Crystal  Case  Method  Remark  Result
Si0.5Ge0.5(100)-(2×1) surface, each dimer atom capped by one Cl  etch step (*Si)GeCl3 + Cl(g) → *Si• + GeCl4(g) (Cl• breaking the last Ge-Si back bond, from the Ge side; once the site has reacted with 2 Cl2), initial bond lengths at one Ge site: Ge–Cl 2.17, 2.17, 2.17 Å, Ge–Si 2.52 Å, cell area 1.22 nm²  HSE06-D3(BJ)//r2SCAN+rVV10  this method missed its lab check on barriers; includes the strain of a crowded layer; one random arrangement of the alloy; semilocal DFT tends to lower or remove radicals' barriers  ΔE‡ relative to the adsorbed state 0.46 eV; effective barrier including desorption, defined as the largest rise from any state to a later state 0.46 eV
α-cristobalite SiO2(101) with 4.9 single Si-OH groups per nm²  reaction O-Mg(EtCp)* + O3 → O-Mg(EtCpO3)* (oxidant's insertion; following O-H* + Mg(EtCp)2 → O-Mg(EtCp)* + EtCpH; the grafted Mg is bonded to one O and one OH of the surface), lateral cell area of 1.63 nm²  RPBE//r2SCAN+rVV10  not checked against measurements; one determinant describes ozone poorly  transition-state energy relative to the adsorbed state 0.74 eV; relative energy of the transition state (zero = separated reactants) 0.68 eV; E_a,rev 1.01 eV
otherwise clean GaP(110)  reaction Al(CH3)2* → AlCH3* + CH3* (decomposition of an adsorbed fragment; the group's CH3 moves to a surface Ga atom that is bonded to its site, and its Al atom bonds to a surface P atom that is two bonds from its site) at two bonded surface atoms (Ga-CH3 and P-Al(CH3)2), 1.25 nm² cell  r2SCAN+rVV10  this method missed its lab check on barriers; the surface rearranged as it relaxed  E_a from the initial state of the path 0.39 eV; E_a,rev 0.18 eV
bare β-Si3N4(0001)  reaction AlMe2* → AlMe* + Me* (further dissociation; following AlMe3 → AlMe2* + Me*; the grafted Al is bonded to three N and one Si of the surface), lateral cell size 1.50 nm²  rev-vdW-DF2//r2SCAN+rVV10  not checked against measurements; a ligand had already left the adsorbed group, unlike in the equation; a lower path may exist; the starting fragment isn't quite the equation's  E_a 1.13 eV; E_a,rev 0.91 eV
Si(100)-(2×1), with one Br on each dimer atom  etch step (*Si)2(*SiBr)SiBr + Cl2(g) → (*Si)2SiBrCl + *SiBrCl (Cl2 breaking the Si-Si dimer bond), 1.18 nm² cell  r2SCAN+rVV10  this method missed its lab check on barriers; a lower path may exist  intrinsic activation barrier (referenced to the adsorbed reactants) 0.95 eV; transition state energy E_TS referenced to the free reactants 0.75 eV; E_a,rev 1.68 eV; overall energy barrier (largest rise from any state to a later one) 0.95 eV
Cl-passivated Ge(111)  reaction GeCl2(g) + Cl* → GeCl3* (insertion in a surface bond) at a surface Ge atom, lateral cell area of 1.25 nm²  HSE06-D3(BJ)//r2SCAN+rVV10  not checked against measurements  transition-state energy relative to the adsorbed state 0.97 eV; relative energy of the transition state (zero = separated reactants) 0.57 eV; E_a,rev 0.95 eV; overall energy barrier (largest rise from any state to a later one) 0.97 eV
hydroxylated α-Al2O3(0001), with 5.1 terminal OH and 5.1 bridging OH per nm²  reaction O-H* + WF6 → O-WF5* + HF (first ligand exchange), 1.37 nm² cell  HSE06-D3(BJ)//r2SCAN+rVV10  r2SCAN+rVV10 missed its lab check on barriers; a lower path may exist  transition-state energy above the adsorbed reactants 0.83 eV; transition state energy E_TS referenced to the non-interacting reactants -0.12 eV; reverse energy barrier from the product state before desorption 1.63 eV; overall barrier for reaction and desorption, taken as the largest uphill energy difference from any earlier to any later state 0.92 eV
bare Al(111)  reaction MoOCl4 → MoOCl3* + Cl* (dissociative adsorption), 1.10 nm² cell  RPBE//r2SCAN+rVV10  r2SCAN+rVV10 missed its lab check on barriers; a lower path may exist; a structure isn't fully relaxed; the saddle may be that of another motion  transition-state energy relative to the adsorbed state 0.03 eV; relative energy of the transition state (zero = separated reactants) -1.67 eV; E_a,rev 0.25 eV